Simulation summary

| Formula | Symmetry | System | Functional | Result |
|---|---|---|---|---|
| Cd4Hg2SeSTe4 | C222 | - | DFT (LDA) | Hill shear modulus 13.57 GPa; Young's modulus (Voigt–Reuss–Hill average) 37.55 GPa; ω_max(Γ) of the simulation cell 266.4 cm⁻¹; isotropic Poisson ratio (VRH) 0.383; isotropic aggregate VP 3.289 km/s; vt (polycrystal) 1.431 km/s |
| Ca3Mg8La | R3m | Mg_La⁰, 48-atom cell, chemical potentials of the pure elements | SevenNet-l3i5 (machine-learned potential) | E_f 0.50 eV |
| Hf3GaN | Cmcm | - | DFT (r2SCAN) | lattice parameter along the a axis 3.341 Å; lattice parameter b 11.23 Å; unit-cell parameter c 8.703 Å; mass density 12.60 g cm⁻³; avg. NN distance rNN 2.351 Å; minimum nearest-neighbour distance 2.246 Å |
| Pt2AuCu | P63/mmc | Zn substituting for Cu, 25% Zn | AM05 | mean density of states in a window of roughly ±0.4 eV centred on EF 0.569 states/eV per atom |
| Ni2Pd2CuAg | P-1 | - | EAM (force field) | cell volume per atom 13.7 Å³/atom |
| Nb2WGe2 | P4/mbm | - | DFT (r2SCAN) | bulk modulus 206 GPa |
| Sc4HfN4 | I4/m | - | DFT (r2SCAN) | lattice parameter along the a axis 7.163 Å; unit-cell parameter c 4.513 Å |
| Hf2Ti2SnS10 | - | As substituting for S (next to 1 Sn and 2 Ti) in a sheet, 1 in 30 | DFT (r2SCAN) | lattice parameter along the a axis 3.551 Å; lattice parameter b 31.25 Å; distance between the outermost atomic planes 3.449 Å; average distance from the dopant site to its 3 nearest neighbors 2.702 Å; change in the in-plane area per atom -0.074 % |